Simulation summary

Formula; Case; Method; Remark; ΔE_ads for the molecularly adsorbed state (negative = stable) [eV]
model SiOCH: methylated a-SiO2, 2.8 Si-CH3 nm⁻², 1.4 OH nm⁻²; Co(CO)3(NO) adsorbed, 1.45 nm² cell; r²SCAN+rVV10; "not checked against measurements; one patch of a glass that a learned potential made; the slab may have a lower form"; -0.51
amorphous Si3N4 with 4.3×10¹⁴ cm⁻² NH2 and 4.3×10¹⁴ cm⁻² NH; "(cyclopentadienyl)tris(dimethylamido)hafnium adsorbed on a full inhibitor layer of benzotriazole (bound by benzotriazole + NH2* → C6H4N3* + NH3; 3.4 per nm²), less one molecule per cell,, 1.16 nm² cell"; HSE06-D3(BJ)//r²SCAN+rVV10; "not checked against measurements; one patch of a glass that a learned potential made; the slab has a lower form"; -1.01